First-principles data

When orthorhombic RaSr3S4 (Cmmm, No. 65) is calculated with DFT-PBEsol, the formation energy is -2.10 eV atom⁻¹.
When orthorhombic TiMoGe4 (F222, No. 22) is calculated with r²SCAN+SOC (remark: doubtful: it includes the strain energy of another functional's geometry), the formation energy is -0.21 eV atom⁻¹.
We ran SOGGA on orthorhombic Ca3RhCu (Pmmn, No. 59) (remark: doubtful: it includes the strain energy of another functional's geometry) and found that its formation energy is -0.12 eV atom⁻¹.
When monoclinic SrCaMoAgO6 (Cm, No. 8) is calculated with DFT-PBEsol, the formation energy is -2.11 eV atom⁻¹.
When SrPd2InSn (P4/nmm) is calculated with hybrid DFT (HSE06) (remark: doubtful: it includes the strain energy of another functional's geometry), the formation energy is -0.79 eV atom⁻¹.
When orthorhombic BaMgCdPAs (Cmc21, No. 36) is calculated with DFT-PBEsol, the formation energy is -0.72 eV atom⁻¹.
We ran DFT-PBEsol on trigonal RbScHgF6 (P312, No. 149) and found that its formation energy is -2.86 eV atom⁻¹.
When Mg2STe (I-42d) is calculated with hybrid DFT (HSE06), the formation energy is -1.26 eV atom⁻¹.
When tetragonal Ti2Ge (I4/mmm, No. 139) is calculated with DFT (r2SCAN), the formation energy is -0.64 eV atom⁻¹.
We ran AM05 on tetragonal CoPtCu2 (I4/mmm, No. 139) (remark: doubtful: it includes the strain energy of another functional's geometry) and found that its formation energy is 0.08 eV atom⁻¹.
We ran DFT-PBEsol on tetragonal Ca2AgGa3Ge4 (P-4m2, No. 115) and found that its formation energy is -0.30 eV atom⁻¹.
We ran hybrid DFT (HSE06) on monoclinic YAu4 (C2/m, No. 12) (remark: doubtful: it includes the strain energy of another functional's geometry) and found that its formation energy is -0.61 eV atom⁻¹.
When tetragonal YRuIrSi2 (I-4m2, No. 119) is calculated with r²SCAN+SOC, the formation energy is -1.11 eV atom⁻¹.
When monoclinic Pb4Cd3SeTe6 (C2/m, No. 12) is calculated with DFT (LDA) (remark: doubtful: it includes the strain energy of another functional's geometry), the formation energy is -0.33 eV atom⁻¹.
When tetragonal Y2NiIn (P4/mmm, No. 123) is calculated with DFT (LDA) (remark: doubtful: it includes the strain energy of another functional's geometry), the formation energy is -0.46 eV atom⁻¹.
When orthorhombic NbPdGe (Pnma, No. 62) is calculated with hybrid DFT (HSE06), the formation energy is -0.64 eV atom⁻¹.